DFT results

LaIr2Ge7 (space group Cmmm); DFT (r2SCAN); theoretical Eg: 0.00 eV